DFT results

Within hybrid DFT (HSE06), a niobium–silicon defect pair (Nb(Hf)–Si(Hf)) in monoclinic HfO2 (P21/c) (N↑ − N↓ equivalent to 2 μB at q = -1 and 1 μB at q = -2, higher-lying local minimum at q = -1) (remark: may be a broken-symmetry spin state) is found to have a ΔQ (-1/-2) of 1.45 amu^½ Å and a largest shift in atomic position between the relaxed -1 and -2 charge states of 0.13 Å. Within rev-vdW-DF2, the band of the Si-O stretch of O bonded to Hf and Si (mixed with the Si-O stretch of OH bonded to Si; antisymmetric Hf-O stretch of O bonded to Hf and Si; the lower in wavenumber of 2 such; one mode per cell) at the reacting site after the step O-H* + O-HfBr3* → (O)2HfBr2* + HBr (earlier: HfBr4 binds at O-H and loses Br as HBr) on SiO2 (amorphous, surface OH: 4.1 nm⁻²) (cell area 1.5 nm²) (remark: one small patch, and a learned potential made the glass; the product may have lower forms) is found to have an average bond length for the stretching mode of 1.628 Å.